Simulation summary

r2SCAN gives the (10-1) face of Mg2RhSi2 (C2/m) a work function of 4.18 eV.